DFT results

Within r2SCAN+rVV10, wurtzite AlN with 8.33% Lu on the cation sublattice ((0001) monodomain film, in-plane biaxial strain +2%, a single quasi-random Al44Lu4N48 configuration) is found to have a clamped-ion piezoelectric stress constant e33 of -0.34 C m⁻², an e33 − e33^(0), with e33^(0) the clamped-ion term of 2.49 C m⁻² and a clamped-ion elastic stiffness constant c33 of 408 GPa. wurtzite GaN with 16.7% Gd on the cation sublattice ((0001) monodomain film, in-plane biaxial strain -1%, a single quasi-random Ga40Gd8N48 configuration) was studied in r2SCAN+rVV10, where its clamped-ion piezoelectric stress constant e33 equals -0.94 C m⁻², its e33 − e33^(0), with e33^(0) the clamped-ion term equals 1.93 C m⁻² and its clamped-ion elastic stiffness constant c33 equals 399 GPa. Within r2SCAN+rVV10, wurtzite AlN with Gd on 33.3% of the cation sites ((0001) film at +3% biaxial strain, one quasi-random Al32Gd16N48 cell, single domain) is found to have a clamped-ion piezoelectric stress constant e33 of -0.42 C m⁻², an e33 − e33^(0), with e33^(0) the clamped-ion term of 2.70 C m⁻² and a clamped-ion elastic stiffness constant c33 of 337 GPa. wurtzite Al0.67Sc0.33N with B on 16.7% of the cation sites ((0001) film at 0% biaxial strain, one quasi-random Al24Sc16B8N48 cell, single domain) was studied in r2SCAN+rVV10, where its clamped-ion piezoelectric stress constant e33 equals -0.44 C m⁻², its e33 − e33^(0), with e33^(0) the clamped-ion term equals 2.94 C m⁻² and its clamped-ion elastic stiffness constant c33 equals 389 GPa. Within r2SCAN+rVV10, Pca2₁ ZrO2 with Sc on 3.12% and Ta on 3.12% of the cation sites (cell and ions relaxed to zero stress, single Zr30ScTaO64 SQS cell, single-domain state, 1 along the long axis, 3 along P measured from the fluorite phase) is found to have a clamped-ion piezoelectric stress constant e33 of 0.66 C m⁻², an e33 − e33^(0), with e33^(0) the clamped-ion term of -2.31 C m⁻² and a clamped-ion elastic stiffness constant c33 of 425 GPa. Within r2SCAN+rVV10, wurtzite GaN with 50% Gd on the cation sublattice (zero stress, one Ga24Gd24N48 special quasirandom structure (SQS), single-domain) is found to have a clamped-ion piezoelectric stress constant e33 of -0.71 C m⁻², an e33 − e33^(0), with e33^(0) the clamped-ion term of 2.91 C m⁻² and a clamped-ion elastic stiffness constant c33 of 298 GPa. (Zn, Hf)-codoped w-GaN with Zn on 4.17% and Hf on 4.17% of cation sites (zero stress, one Ga44Zn2Hf2N48 special quasirandom structure (SQS), single-domain) was studied in r2SCAN+rVV10, where its clamped-ion piezoelectric stress constant e33 equals -0.89 C m⁻², its e33 − e33^(0), with e33^(0) the clamped-ion term equals 1.78 C m⁻² and its clamped-ion elastic stiffness constant c33 equals 449 GPa. (Zn, Si)-codoped w-Al0.67Sc0.33N with Zn on 2.08% and Si on 2.08% of cation sites (zero stress, one Al30Sc16SiZnN48 special quasirandom structure (SQS), single-domain) was studied in r2SCAN+rVV10, where its clamped-ion piezoelectric stress constant e33 equals -0.53 C m⁻², its e33 − e33^(0), with e33^(0) the clamped-ion term equals 3.07 C m⁻² and its clamped-ion elastic stiffness constant c33 equals 366 GPa.